Calculated properties

gaseous SbCl2(OiPr), name: dichloro(isopropoxo)antimony; binary-encounter-Bethe (BEB) theory on G0W0 levels//ωB97X-D3(BJ) (remark: not checked against measurements); total ionisation cross section σ_ion for 100 eV electrons: 20.6 Å²; total ionisation cross section σ_ion for 200 eV electrons: 16.1 Å²; total ionisation cross section σ_ion for 500 eV electrons: 9.30 Å²; total ionisation cross section σ_ion for 1000 eV electrons: 5.60 Å²
clean Si(001)-(2×1) under +3.0% biaxial strain, reaction In (adatom) + Si (top layer) → In (top layer) + Si (adatom) (an adatom's exchange into the top layer), 2.51 nm² slab cell; transition-state theory on RPBE//r2SCAN+rVV10 (remark: not checked against measurements; a bare dimer is flat rather than buckled in some state; a structure isn't fully relaxed; its electronic state is in doubt; on this stretched face a flat dimer may be lower); log10 of the rate coefficient for crossing the barrier, in s⁻¹, at 400 °C: -1.7; log10 of the rate coefficient for crossing the barrier, in s⁻¹, at 600 °C: 1.6; log10 of the rate coefficient for crossing the barrier, in s⁻¹, at 800 °C: 3.7; log10 of the rate coefficient for crossing the barrier, in s⁻¹, at 1000 °C: 5.1
amorphous oxide of In and Zn in the atomic ratio 1:2, O atom (bonded to 3 In and 1 Zn at 1.99 to 2.32 Å), quenched structure 5, no defects; r²SCAN (remark: such values missed their lab check; a learned potential made the glass; the sign means little, as η is near 1); NQCC C_Q for ¹⁷O: -3.75 MHz; electric field gradient asymmetry parameter: 0.92
reaction ZrI4* → ZrI3* + I* on Al-terminated D023-ZrAl3(110); RPBE//rev-vdW-DF2; ETS − EIS, with the adsorbed reactant as initial state: 0.44 eV; ETS − E(gas-phase reactant): -0.82 eV
amorphous oxide of Ga and Zn in the atomic ratio 2:1, O atom (neighbours Ga at 1.83 Å (which has 5 O), Zn at 1.84 Å (4 O), Zn at 1.97 Å (4 O)), defect-free quenched model 8 in its rearranged, lower-energy state, convolved with a 1 eV broadening function, energy axis calibrated on the observed ZnO peak; LAK with a full core hole on r2SCAN geometries (remark: not checked against measurements; a learned potential made the glass); oxygen K-edge photoabsorption cross section at peak 1 of 3: 1.00 Mb; σ_peak (O K-edge, 2nd of 3 peaks): 0.48 Mb; σ_peak (O K-edge XAS, peak 3 of 3): 0.48 Mb
surface Ti–CH3CH(CH3)O bond scission, Ti(CH3CH(CH3)O)4* → Ti(CH3CH(CH3)O)3* + CH3CH(CH3)O*, on Si/Ti-terminated Ti5Si3(0001); r2SCAN+rVV10//rev-vdW-DF2 (remark: the same calculation in rev-vdW-DF2 missed its lab check; run without spin, with rev-vdW-DF2's change with spin added; the program warned about an electronic state); ETS − EIS, with the adsorbed reactant as initial state: 0.45 eV; ETS − E(gas-phase reactant): -3.64 eV
Hf (P63/mmc), diffusion of interstitial manganese; optB86b-vdW on r2SCAN geometries (remark: not checked against measurements); highest saddle-point energy along the Mn diffusion path relative to bulk Mn: 1.94 eV
m-HfO2(010) with TiN(001) top and bottom electrodes and 7.5 additional O atoms per nm², added O atom (bonded to 6 Ti at 2.15 to 2.48 Å; 4.4 Å into the electrode from the electrode's outer plane) at O on N's site (4.4 Å into the electrode from the electrode's outer plane) in a stack; PBEsol ΔSCF on r2SCAN geometries (remark: atoms' shifts narrowly missed their lab check; one small model of the interface); Fermi-level-referenced O 1s binding energy (calibrated with one measured line): 530.90 eV
freestanding (100)-oriented tetragonal Hf0.5Zr0.5O2 (P42/nmc) thin film with a thickness of 8 cation layers, indices based on a 3.6 × 3.6 × 5.2 Å unit cell, layered Hf/Zr ordering, 3 adsorbed HCl per face, 37 Å² surface cell; r2SCAN+rVV10 (remark: not checked against measurements); mean effective coordination number CN_eff for cation plane 1 from the top surface and its counterpart from the bottom surface: 6.4; mean effective coordination number CN_eff for cation plane 2 from the top surface and its counterpart from the bottom surface: 7.1; mean effective coordination number CN_eff for cation plane 3 from the top surface and its counterpart from the bottom surface: 6.8; mean effective coordination number CN_eff for cation plane 4 from the top surface and its counterpart from the bottom surface: 6.8
AlN(10-10) with every surface Al capped by one NH2 and every surface N by one H, reaction N-H* + Si2Cl6 → N-Si(SiCl3)Cl2* + HCl (first ligand exchange; SiCl3 = trichlorosilyl), periodic cell with a 0.93 nm² cross section; transition-state theory on r2SCAN+rVV10 (remark: this method missed its lab check on barriers; the products lie above the transition state; the saddle may be that of another motion); log10 of the rate constant (s⁻¹) for reaction from the adsorbed state at 100 °C: 8.1; log10 of the rate constant (s⁻¹) for reaction from the adsorbed state at 200 °C: 9.1; log10 of the rate constant (s⁻¹) for reaction from the adsorbed state at 300 °C: 9.8; log10 of the rate constant (s⁻¹) for reaction from the adsorbed state at 400 °C: 10.2
gas-phase formation of Al(C2H5)(CH3O)2 and C2H6 from Al(C2H5)2(CH3O) and CH3OH by protonolysis; ωB97X-D3(BJ); ΔS‡(298 K, 1 bar) relative to separated reactants on the singlet surface: -170.1 J/(mol K); ΔZPVE from the separated reactants to the singlet TS: -3.6 kJ mol⁻¹
Hf_W+O_Se complex, two substituents on neighbouring sites, in isolated free-standing monolayer 2H-WSe2; r2SCAN+rVV10 (remark: a lower bound, as the guest's own compounds aren't counted; not checked against measurements); formation energy of the uncharged defect under tungsten-rich conditions, with hafnium from hexagonal close-packed hafnium and oxygen from O2 gas: -4.07 eV; formation energy of the uncharged defect under selenium-rich conditions, with hafnium from hexagonal close-packed hafnium and oxygen from O2 gas: -4.88 eV